DFT results

When RbHCl2 (space group I4/mcm) is calculated with PBEsol, the GH is 7.21 GPa, the isotropic Young's modulus in the Voigt–Reuss–Hill (VRH) scheme is 18.52 GPa, the elastic stiffness constant C11 is 24.99 GPa, the elastic stiffness constant C12 is 13.31 GPa, the elastic stiffness constant C13 is 8.60 GPa and the elastic stiffness constant C33 is 20.03 GPa.